Calculated properties

formula, system, functional, remark, result
initially bare a-InGaZnO4 after replacement of 6.0 O/nm² with F (2 F per O replaced), "removal of one surface atom as ZnF2(g), surface area of 1.16 nm² per cell", HSE06//r²SCAN+rVV10, not checked against measurements; an upper bound; one patch of a glass that a learned potential made, "lowest-energy removal cost among the sites examined, any ligands taken off the surface 2.82 eV"
amorphous Al2O3 with 7.2×10¹⁴ OH/cm², "reaction O-H* + InMe3 → O-InMe2* + CH4 (InMe3 = trimethylindium), supercell area 1.11 nm², p_gas = 10 Pa", transition-state theory on HSE06-D3(BJ)//r²SCAN+rVV10, r2SCAN+rVV10 missed its lab check on sticking probabilities; includes a surface proton's move; one patch of a glass that a learned potential made; the slab has a lower form; with estimated vibrations, "log10(r_net / s⁻¹) per site at 150 °C, competing reactions neglected 4.3; log10(r_net / s⁻¹) per site at 250 °C, competing reactions neglected 4.3; log10(r_net / s⁻¹) per site at 350 °C, competing reactions neglected 4.2; log10(r_net / s⁻¹) per site at 450 °C, competing reactions neglected 4.1"
amorphous hydrogenated carbon (a-C:H) containing 36 at.% hydrogen (C96H54 model), one triplet O2 molecule, PBE0-D3(BJ) on r²SCAN+rVV10 geometries, "not checked against measurements; the glass is a bond-switching model; the search can miss sites where the gas takes an electron or reacts; in some cells a lower path may be missing, or another electronic state may be lower, or the top is approximate, as no saddle converged", "median permeation barrier over 5 cells (highest point on the lowest-barrier path through the glass, relative to the free gas) 1.54 eV; median E_a for diffusion (highest transition state on the easiest route through the glass vs. the most stable site, n = 5 cells) 1.35 eV"
the reaction CuO(Me-amd)* → Cu(Me-amd)* + O* on Cu(111), "Me-amd: N,N'-dimethylacetamidinate", harmonic transition-state theory on RPBE//rev-vdW-DF2, -, "log₁₀ of the forward rate constant k_f (s⁻¹) at 200 °C 4.7; log₁₀ of the forward rate constant k_f (s⁻¹) at 300 °C 6.1; log₁₀ of the forward rate constant k_f (s⁻¹) at 400 °C 7.1; log10 of the site-normalized backward rate constant in s⁻¹ at unit coverages, 300 °C 11.4"
gas-phase ion-pair formation e⁻ + Ir(hfac)(CO)2 → Ir(CO)2⁺ + hfac⁻ + e⁻, hfac: hexafluoroacetylacetonato, PBE0-D3(BJ)//ωB97X-D3(BJ), not checked against measurements; a ground state's spin is unsure, 0 K thermochemical threshold energy 9.16 eV
"free-standing rs-AlN(100) (bulk space group Fm-3m, thickness of 5 cation layers)", before adsorption, LDA on r²SCAN+rVV10 geometries, not checked against measurements, specific surface energy (mean of both faces) 1.7 J m-2; total energy with respect to the bulk wurtzite structure (space group P63mc) 534.8 meV per cation; energy of the crystal that it was cut from relative to the bulk wurtzite (P63mc) phase 188.1 meV per cation; magnitude of the vacuum-level offset between the two faces 0.00 eV
β-Si3N4, "C-on-Si substitution, charge -2, C1 symmetry, local vibrational mode: the 2nd highest of 2 found about its light atoms, in a phonon gap", r2SCAN, "the defect has a further local mode, which wasn't calculated; may lie within the host's longitudinal optical band", fraction of the mode's kinetic energy localized on the defect's C atom 0.24; fractional contribution to the mode's kinetic energy from the larger contributor of 2 nitrogen atoms 1.51 Å from the defect's carbon 0.16; normalized kinetic energy distribution (KED) weight in the mode for a neighboring N atom 1.53 Å away from the defect's C 0.12; squared amplitude of the normalized mass-weighted eigenvector on a nearby Si atom (larger value of 2 such atoms) 0.09; mode KE fraction on one nearby N 0.07; squared amplitude of the normalized mass-weighted eigenvector on a nearby Si atom (smaller value of 2 such atoms) 0.07
"amorphous mixed oxide of indium, gallium and zinc in the atomic proportions 5:1:3", "O atom (bonded to 2 In, 1 Ga and 1 Zn; 2.74 Å from the defect) at interstitial H (charge -1; as H on metal; nearest metals Zn at 1.7 Å, In at 1.8 Å, Zn at 2.6 Å, Zn at 3.1 Å and Ga at 3.2 Å)", HSE06 on r²SCAN geometries, such values missed their lab check; a learned potential made the glass; usually not the lowest form at this charge, NQCC C_Q for ¹⁷O -4.00 MHz